Simulation summary

| crystal | case | functional | remark | result |
|---|---|---|---|---|
| amorphous phase of In-Ga-Zn-O with 1:2:1 cation stoichiometry | Zn atom (bonded to 5 O; 3.26 Å from the defect) at an O vacancy (charge +2; the missing O was bonded to 1 In, 1 Ga and 1 Zn; nearest metals Zn at 2.5 Å, In at 2.8 Å, Ga at 2.9 Å, Ga at 3.2 Å and Zn at 3.3 Å) | HSE06 on r2SCAN geometries | such values missed their lab check; a learned potential made the glass | nuclear quadrupole coupling constant C_Q of ⁶⁷Zn 21.8 MHz |
| amorphous phase of In-Ga-Zn-O with 1:1:2 cation stoichiometry | Zn atom (bonded to 3 O; to 4 O without the defect; 2.50 Å from the defect) at an O vacancy holding two H (charge +2; as one H on metal and a hydroxyl; the missing O was bonded to 1 Ga and 2 Zn; nearest metals Ga at 1.9 Å, Zn at 2.0 Å, Zn at 2.5 Å, Ga at 3.3 Å and Zn at 3.4 Å) | LAK on r2SCAN geometries | such values missed their lab check; a learned potential made the glass | nuclear quadrupole coupling constant C_Q of ⁶⁷Zn 51.8 MHz |
| amorphous phase of In-Ga-Zn-O with 1:3:6 cation stoichiometry | Zn atom (bonded to 4 O; 3.61 Å from the defect) at an O vacancy holding one H (charge +1; as H on metal; the missing O was bonded to 1 Ga and 3 Zn; nearest metals Zn at 1.6 Å, Ga at 2.3 Å, Zn at 2.5 Å, Ga at 3.0 Å and Zn at 3.2 Å) | r2SCAN | such values missed their lab check; a learned potential made the glass; the sign means little, as η is near 1 | nuclear quadrupole coupling constant C_Q of ⁶⁷Zn 14.8 MHz; asymmetry η<sub>Q</sub> of the quadrupole coupling tensor 0.93 |
| non-crystalline Ga-Zn oxide of metal composition Ga:Zn = 1:2 | Zn atom (bonded to 3 O; to 4 O without the defect; 1.84 Å from the defect) at an O vacancy (charge 0; the missing O was bonded to 1 Ga and 3 Zn; nearest metals Zn at 1.4 Å, Zn at 1.8 Å, Zn at 1.8 Å, Ga at 3.2 Å and Zn at 3.2 Å) | r2SCAN | such values missed their lab check; a learned potential made the glass; includes a lasting rearrangement of the glass | nuclear quadrupole coupling constant C_Q of ⁶⁷Zn -15.2 MHz; asymmetry η<sub>Q</sub> of the quadrupole coupling tensor 0.67 |
| amorphous In-Zn oxide (In:Zn = 1:2) | Zn atom (neighbours O at 1.92, 1.97, 2.20 and 2.48 Å; H at 1.66 Å; nearest metal Zn at 2.75 Å; 1.66 Å from the defect) at an O vacancy holding one H (charge +1; as H on metal; the missing O was bonded to 5 Zn; nearest metals Zn at 1.9 Å, Zn at 2.0 Å, Zn at 2.1 Å, Zn at 2.4 Å and Zn at 2.5 Å) | HSE06 on r2SCAN geometries | such values missed their lab check; a learned potential made the glass | nuclear quadrupole coupling constant C_Q of ⁶⁷Zn 29.6 MHz; asymmetry η<sub>Q</sub> of the quadrupole coupling tensor 0.45 |
| amorphous In-Zn oxide (In:Zn = 1:5) | Zn atom (bonded to 4 O; 3.95 Å from the defect) at an O vacancy holding one H (charge +1; as H on metal; the missing O was bonded to 1 In and 3 Zn; nearest metals In at 2.0 Å, Zn at 2.1 Å, Zn at 2.3 Å, Zn at 3.1 Å and Zn at 3.2 Å) | r2SCAN | such values missed their lab check; a learned potential made the glass | nuclear quadrupole coupling constant C_Q of ⁶⁷Zn 20.9 MHz; asymmetry η<sub>Q</sub> of the quadrupole coupling tensor 0.27 |
| amorphous Ga-Zn oxide (Ga:Zn = 2:1) | Zn atom (bonded to 5 O; to 4 O without the defect; 2.58 Å from the defect) at interstitial H (charge +1; as a hydroxyl; nearest metals Ga at 2.3 Å, Zn at 2.6 Å, Zn at 2.6 Å, Ga at 3.1 Å and Zn at 3.1 Å) | r2SCAN | such values missed their lab check; a learned potential made the glass | nuclear quadrupole coupling constant C_Q of ⁶⁷Zn 19.8 MHz; asymmetry η<sub>Q</sub> of the quadrupole coupling tensor 0.57 |
| non-crystalline In-Zn oxide of metal composition In:Zn = 1:3 | Zn atom (bonded to 4 O; 2.78 Å from the defect) at an O vacancy (charge +2; the missing O was bonded to 1 In and 3 Zn; nearest metals Zn at 2.1 Å, Zn at 2.1 Å, In at 2.5 Å, Zn at 2.8 Å and In at 3.3 Å) | LAK on r2SCAN geometries | such values missed their lab check; a learned potential made the glass | nuclear quadrupole coupling constant C_Q of ⁶⁷Zn 34.0 MHz |
| low-density a-InGaZnO<sub>4</sub> (ρ = 5.53 g/cm³) | Zn atom (bonded to 4 O; 2.32 Å from the defect) at two interstitial H from a split H2 (charge 0; as one H on metal and a hydroxyl; the metals nearest to either H are Zn at 1.7 Å, Zn at 1.7 Å, Zn at 2.3 Å, Ga at 2.4 Å and Ga at 2.6 Å) | HSE06 on r2SCAN geometries | such values missed their lab check; a learned potential made the glass | nuclear quadrupole coupling constant C_Q of ⁶⁷Zn -30.2 MHz |
| non-crystalline Ga-Zn oxide of metal composition Ga:Zn = 1:5 | Zn atom (bonded to 4 O and 1 H; to 4 O without the defect; 2.02 Å from the defect) at interstitial H (charge -1; as H on metal; nearest metals Zn at 1.5 Å, Zn at 2.0 Å, Zn at 2.7 Å, Zn at 2.8 Å and Zn at 3.0 Å) | HSE06 on r2SCAN geometries | such values missed their lab check; a learned potential made the glass; usually not the lowest form at this charge; the sign means little, as η is near 1 | nuclear quadrupole coupling constant C_Q of ⁶⁷Zn 9.2 MHz |
| non-crystalline In-Zn oxide of metal composition In:Zn = 2:1 | Zn atom (bonded to 4 O; 3.99 Å from the defect) at an O vacancy holding one H (charge -1; as H on metal; the missing O was bonded to 4 In; nearest metals In at 2.0 Å, In at 2.2 Å, In at 2.3 Å, In at 2.6 Å and Zn at 3.5 Å) | HSE06 on r2SCAN geometries | such values missed their lab check; a learned potential made the glass; it may ionize in a larger cell; metals trap two of the electrons, and in HSE06 such forms are almost never as stable as charge +1 | nuclear quadrupole coupling constant C_Q of ⁶⁷Zn 14.9 MHz |
| amorphous In-Ga-Zn oxide (In:Ga:Zn = 2:1:1) | Zn atom (bonded to 4 O; 3.31 Å from the defect) at interstitial H (charge -1; as H on metal; nearest metals In at 1.8 Å, In at 2.1 Å, In at 2.8 Å, Ga at 3.1 Å and In at 3.2 Å) | HSE06 on r2SCAN geometries | such values missed their lab check; a learned potential made the glass; usually not the lowest form at this charge | nuclear quadrupole coupling constant C_Q of ⁶⁷Zn 39.6 MHz |